Simulation summary

the reaction HfH(cyclo[CCHCHCHCH])Cp(NH)Cl* → Hf(cyclo[CCHCHCHCH])Cp(NH)Cl* + H* on Hf/N-terminated HfN(100) by RPBE//rev-vdW-DF2 (remark: this method puts whole depositions too far uphill) → reaction energy (each species adsorbed separately) 0.53 eV
lone calcium atom on a free-standing one-layer 1T-SnS$_2$ membrane with two S vacancies, one in each face and as near each other as possible by r2SCAN+rVV10 (remark: this method missed its lab check; may not be converged) → energy relative to the free atom (at the transition state for passing through) -2.40 eV, energy relative to bulk Ca (at the transition state for passing through) -0.16 eV, energy relative to an adatom on the pristine sheet (at the transition state for passing through) 1.71 eV
an N dangling bond (backed by two Si) with Se in place of the N near the interface of Si3N4 on the polar faces of Al0.25Ga0.75N, 1.8 Å into the amorphous Si3N4 from interface 2, the N face, (000-1), of Al0.25Ga0.75N against Si3N4 by HISS (remark: one site in one model; the same calculation in HSE06 missed its lab check) → transition level above valence band of Al0.25Ga0.75N (+1/0) 1.68 eV
NH$_2$/NH-terminated β-Si$_3$N$_4$(0001) (6.0 NH$_2$ nm⁻², 6.0 NH nm⁻²), band of the antisymmetric N-H stretch of NH2 bonded to Si (one mode per cell) at the reacting site before the step N-H* + N-HfCl3* → (N)2HfCl2* + HCl (earlier: HfCl4 binds at N-H and loses Cl as HCl), in-plane cell area of 1.5 nm² by r2SCAN+rVV10 (remark: not checked against measurements) → infrared intensity (per cell, field normal to the surface) 1.5 km/mol
bilayer of MoSiGeN4 (N-Si-N-Mo-N-Ge-N from the bottom) on MoSi2N4 in AbBcBbA AcCbCcA stacking, stacking listed bottom to top, anions in uppercase, layers strained to a common in-plane lattice constant by optB86b-vdW (remark: not checked against measurements) → energy relative to AbBcBbA BaAcAaB stacking 79.76 meV per unit cell, interlayer spacing between the facing atomic planes 3.461 Å, electrostatic potential step (vacuum above minus below) -568.8 mV
Ga1 In1 O4 Zn1 (P2/m), F interstitial adjacent to Li replacing Zn, cation-ordered cell, M = 4 μB at charge +2, M = 3 μB at charge +1 by hybrid DFT (HSE06) (remark: the same atoms are lower as another defect; the carrier changes its orbital on the way; from an extrapolated curve; such barriers missed their lab check, and real ones can be far lower) → classical capture barrier from the configuration-coordinate curves (electron capture at charge +2) 0.44 eV, Marcus capture barrier (electron capture at charge +2) 0.87 eV, Marcus capture barrier (hole capture at charge +1) 0.21 eV
a-Ga-Zn-O (cation ratio Ga:Zn = 1:5), O atom (neighbours Zn at 1.87 Å (which has 4 O), Zn at 1.89 Å (4 O), Zn at 1.90 Å (4 O)), quenched, defect-free, sample ID 3, 1 eV broadening applied, energy calibrant: measured ZnO peak by r2SCAN with half a core hole (remark: such values missed their lab check; a learned potential made the glass) → onset of the O K-edge absorption (where the cross-section reaches 0.25 Mb) 531.57 eV, centroid of the O K-edge absorption (over 528 to 548 eV) 538.89 eV, peak energy of the O K-edge absorption (1st of 3 peaks) 535.4 eV, peak energy of the O K-edge absorption (2nd of 3 peaks) 542.0 eV, peak energy of the O K-edge absorption (3rd of 3 peaks) 544.1 eV
Q³ α-cristobalite SiO$_2$(101) surface (4.9 SiOH nm⁻²), band of the bend of CH bonded to two C and Hf (mixed with the C-C stretch of CH bonded to two C and Hf; the highest in wavenumber of 7 such; 2 modes per cell) at the reacting site after the step O-H* + Hf(MeCp)2Me(OMe) → O-Hf(MeCp)Me(OMe)* + MeCpH, in-plane cell area of 1.6 nm² by DFT (PBEsol) (remark: not checked against measurements; the product may have lower forms; rough, from few k-points) → infrared intensity (per cell, summed over both in-plane directions) 1.2 km/mol